Al8C3N4 (space group R-3m)
functional: r2SCAN+D3(BJ)
density of states within about 0.4 eV of the Fermi energy: 0.080 states/eV per atom

TiCrIr6 (space group #187), Fe dopant on an Ir site (FeIr) (site 2 of 2), substitution level 1/18
functional: r2SCAN+rVV10
density of states within about 0.4 eV of the Fermi energy: 0.635 states/eV per atom
spin polarization near the Fermi level: 13.79 %
M_tot per cell: 5.227 Bohr magnetons
maximum local spin moment: 3.027 Bohr magnetons

La4RhIn (space group C2/c)
functional: r2SCAN meta-GGA
a: 9.028 Å
cell length b: 14.62 Å
length of lattice vector c: 6.260 Å

AgMnO2 (space group #12), (100) surface, 10.7 Å slab
functional: DFT-LDA
remark: not the ground state
density of states within about 0.2 eV of the Fermi energy: 0.098 states/eV per atom
spin polarization near the Fermi level: 58.51 %
maximum local spin moment: 3.549 Bohr magnetons

NaTi2O4 (space group #227), neutral vacant Na site (VNa), 28-atom supercell, referenced to the pure elements
functional: PET-OMat-S (machine-learned potential)
ΔEf: 1.59 eV

Ba2UCuO6 (space group I4/m), (100) surface, 8.5 Å film
functional: DFT (PBEsol)
surface energy σ: 0.94 J m⁻²

K3LaF6 (space group #12), (010) surface, 10.0 Å slab
functional: SevenNet-l3i5 (machine-learned potential)
surface energy σ: 0.27 J m⁻²

ZrPd5As (space group #123), Mo dopant on a Zr site (MoZr), substitution level 1/4
functional: DFT (PBEsol)
substitutional energy: 3.71 eV

Ti2IrSi2 (space group C2/m), (010) surface, 3.9 Å film
functional: DFT (PBEsol)
work function φ: 4.56 eV

Hf2ZrIr9 (space group #123), Na dopant on a Hf site (NaHf), substitution level 1/4
functional: r2SCAN meta-GGA
substitutional energy: 5.49 eV

TiNb3Co7Cu (space group #8), neutral vacant Co site (VCo) (next to 6 Co), 36-site supercell
functional: r2SCAN+rVV10
remark: doubtful: the cells may be in different spin or electronic states, so their differences needn't come from the stated change
density of states within about 0.4 eV of the Fermi energy: 1.095 states/eV per atom
spin polarization near the Fermi level: -9.19 %
M_tot per cell: 28.76 Bohr magnetons
maximum local spin moment: 1.646 Bohr magnetons

MgAuZn2 (space group #119), (100) surface, 8.1 Å slab
functional: HSEsol+SOC
remark: doubtful
density of states within about 0.2 eV of the Fermi energy: 0.244 states/eV per atom